First-principles data

Compound & Space group & Case & Functional & Remark & Formation energy relative to the most stable H site in the extreme Ru-rich limit, where a native defect has zero formation energy [eV] & Formation energy relative to the most stable H site in the extreme Al-rich limit, where a native defect has zero formation energy [eV] & Relative formation energy of H (most stable site = 0) at chemical potentials midway between the two limits [eV] \\
\hline
cubic AlRu & Pm-3m & H at a vacancy of Ru near Ru on Al's site & GGA-PBEsol & not checked against measurements; it's magnetic in only some functionals & 1.43 & 2.57 & 2.00 \\